First-principles data

Calculations on ζ-Fe2N-type W2C (compare: mixture) with LDA yield a volume V calculated within the local density approximation (LDA) of 12.10 Å^3/atom and an E_form calculated within the LDA of -0.105 eV/atom. Experiment gives W2C (β) a formation enthalpy of -26 kJ/mol (single crystal).